According to r²SCAN+D3(BJ), a nanosheet of CdI2-type vanadium(II) bromide (4-layer slab) (remark: not the ground state) has an ionization energy of 5.20 eV. According to rMS-RPBEl, La2Pd6Al (P-3m1) (remark: doubtful: it includes the strain energy of another functional's geometry) has an E_form of -0.86 eV per atom. According to HSE06 hybrid DFT, the monoclinic Y₂Cr₂CSi₂(100) surface (C2/m) (8.5 Å thick layer) has a calculated band gap of 0.00 eV. At the HSE12 level, rhombohedral TaNiSi (R3̄m) shows a density of states within about 0.4 eV of the Fermi energy of 0.333 states/eV per atom. At the r2SCAN meta-GGA level, Mo substituting for Ti in Ti2ZnN (P63/mmc) (1 in 16) shows a unit cell dimension a of 2.997 Å, a c-axis length of 13.34 Å, an avg. dopant–NN distance (3 neighbors) of 2.123 Å and a change in average atomic volume of -0.291 %. At the r2SCAN meta-GGA level, the rhombohedral BaPdAg₂Ga₄(101̄0) surface (R3̄m) (3.8 Å thick layer) shows a workfunction of 3.83 eV. At the HISS level, BaRh2GaAs (I4mm) shows a calculated band gap of 0.00 eV. According to SevenNet-0 (machine-learned potential), a phosphorus dopant on a tellurium site (site 1 of 2) in monoclinic Cu₂CdGeSTe₃ (Cm) (1 out of 12) has a substitutional energy of 0.53 eV. At the r²SCAN+rVV10 level, the monoclinic Ni₂AlP(010) surface (P2₁/c) (8.2 Å thick layer) shows a workfunction of 4.77 eV. At the DFT (PBEsol) level, the cubic Ba₃Pd₄Zn₄(100) surface (I4̄3m) (7.9 Å thick layer) shows a surface energy of 0.92 J/m2. According to PBEsol+DMFT, hexagonal Fe₂Ni₇ (P6̄2m) has a largest local d moment surviving at long times in the paramagnet of 2.362 μB and a max. d-shell μ_inst of 2.656 μB. According to r2SCAN meta-GGA, tetragonal Au₂CuIn (I4̄m2) has a unit cell dimension a of 4.025 Å and a c-axis length of 8.355 Å. According to GLLB-SC, the tetragonal barium peroxide(100) surface (I4/mmm) (9.4 Å thick layer) has a calculated direct gap E_g,dir of 4.438 eV. At the r2SCAN meta-GGA level, a neutral missing germanium atom in tetragonal AgCuHgGeSe₄ (I4̄) (32-atom cell, chemical potentials of the pure elements) shows a defect formation energy of 2.70 eV. According to DFT-LDA, As substituting for O (site 7 of 7) in Zn3Mo2O9 (P21/m) (1 in 18) has a total spin moment m_s of the cell of 1 μB and a maximum spin magnetic moment on a single atom of 0.658 μB. According to MS0, the (110) surface of CaInN (P4/nmm) (10.2 Å film) has a workfunction of 3.51 eV. At the HSE06 hybrid DFT level, the tetragonal Sc₅MnCu₄(110) surface (P4/mmm) (6.7 Å thick layer) (remark: doubtful: it includes the strain energy of another functional's geometry) shows a surface energy of 1.36 J/m2. At the HISS level, the hexagonal CoIn(101̄0) surface (P6/mmm) (10.4 Å thick layer) (remark: doubtful) shows a spin polarisation near the Fermi level of 7.49 %. At the M08-SO level, trigonal ZnSnWO₆ (P3̄1c) shows a calculated band gap of 7.01 eV. According to HSE06 hybrid DFT, a neutral aluminum-on-silver antisite in rhombohedral Ag₃Al₄ (R3) (28-atom simulation cell, Al-rich chemical potentials) (remark: doubtful: it includes the strain energy of another functional's geometry) has a defect formation energy of 0.08 eV. According to DFT (PBEsol), a (100) thin film of Sc₅SiSe₄ (approx. thickness: 9 Å, orientation: {310} (parent cubic basis)) has a unit cell dimension a of 5.389 Å, a lattice constant b of 8.552 Å, a mean nearest-neighbour (NN) spacing of 2.591 Å and a vertical height h between the lowest and highest atoms of 7.950 Å. At the PET-OMat-S (machine-learned potential) level, rhombohedral NaZr₂AsTe₂ (R3̄m) shows a lowest zone-centre optic mode frequency (negative when imaginary) of 75.31 cm^-1. At the PET-OMat-S (machine-learned potential) level, a molybdenum dopant on a cobalt site in orthorhombic HfCoSi (Pnma) (1 out of 8) shows a substitutional energy of 1.41 eV. According to r2SCAN meta-GGA, monoclinic Rb₈SeSTe₂ (P2/m) has a Θ_D (elastic) of 127.3 K.